With HSE06, we obtain for a (11-20)-oriented surface of Mn2AuN in R-3m, #166 (d_slab = 5.7 Å) a DOS near EF (about ±0.2 eV) of 0.250 states/eV per atom, a near-EF spin polarization of -21.82 % and a maximum spin magnetic moment on a single atom of 3.530 μB.
Calculations on a (100)-oriented surface of CaRu2C2 in I4/mmm, #139 (d_slab = 3.8 Å) with HISS+SOC yield a DOS near EF (about ±0.2 eV) of 0.389 states/eV per atom.
Calculations on the (100) surface of Pd3Ni7 in C2/m (19.1 Å film) with r2SCAN yield a DOS near EF (about ±0.2 eV) of 1.116 states/eV per atom, a near-EF spin polarization of -77.86 % and a maximum spin magnetic moment on a single atom of 1.048 μB.
Calculations on a (100)-oriented surface of BaScSi in P4/nmm, #129 (d_slab = 4.8 Å) with r2SCAN yield a DOS near EF (about ±0.2 eV) of 1.564 states/eV per atom.